1. Sc2AuGa3 in P3m1, no. 156: OFR2 volume 18 Å^3/atom
2. La6Al3ZnCd2 in Cmmm, no. 65: r²SCAN volume 28 Å^3/atom
3. InZrAg in P6_3/mmc, no. 194: TM volume 20 Å^3/atom
4. ordered Ge0.75Si0.25 in R3m, no. 160, (0001) biaxial strain, ε = +2%: PBEsol volume 23 Å^3/atom
5. Cs2Sr2AsBi in P4mm, no. 99: r²SCAN volume 46 Å^3/atom
6. zirconium diselenide (ZrSe2) in R-3m, no. 166: rev-vdW-DF2 volume 26 Å^3/atom
7. BaZn2N2 in P-3m1: BEEF-vdW volume 15 Å^3/atom
8. ordered Sr0.5Ba0.5O2 in C2/m, no. 12: PET-MAD-S 1.6 (machine-learned potential) volume 15 Å^3/atom
9. Ca3InO in Pm-3m, no. 221: PBEsol volume 22 Å^3/atom
10. hexagonal Pd2Ge in P-62m, +3% biaxial strain in the (0001) plane: HSE06 volume 15 Å^3/atom
11. ScRhPt2 in P4/mmm, -1% uniaxial strain along [100]: optB88-vdW volume 16 Å^3/atom
12. As5P3 in P3m1, no. 156: HSE06+D3(BJ) volume 21 Å^3/atom
13. Rb2TlInO4 in P2/m, no. 10, (010) biaxial strain, ε = +1%: MACE-MPA-0 (machine-learned potential) volume 17 Å^3/atom
14. ordered Cd0.5Hg0.5Se0.5Te0.5 in Pmm2, no. 25: LDA volume 31 Å^3/atom
15. Ca2ZrO4 in Pbam, no. 55: SevenNet-l3i5 (machine-learned potential) volume 14 Å^3/atom
16. ordered In1.5Ga0.5S2Te in Cm, no. 8: SevenNet-0 (machine-learned potential) volume 30 Å^3/atom
17. Ga5N2As3 in R3m, no. 160: HSE06 volume 18 Å^3/atom
18. RuPb2 in I4/mcm, no. 140: r2SCAN+SOC volume 22 Å^3/atom
19. ScBi2SbSe2Te4 in Pm, no. 6: SevenNet-0+D3(BJ) (machine-learned potential) volume 30 Å^3/atom
20. CsRb2TaPo4 in I-42m, no. 121: PBEsol volume 45 Å^3/atom
21. Fe2NiZnN in P4/mmm, no. 123: PBEsol volume 10 Å^3/atom
22. CaBeZn2O4 in I-42m, no. 121: r2SCAN+rVV10 (remark: doubtful: it relaxed to a cell whose proportions differ from the given one's by over 8%) volume 10 Å^3/atom
23. VPdGa2 in P4/mmm: r2SCAN-L volume 14 Å^3/atom
24. Ti2CN in Pmma, no. 51: PET-OMat-S (machine-learned potential) volume 10 Å^3/atom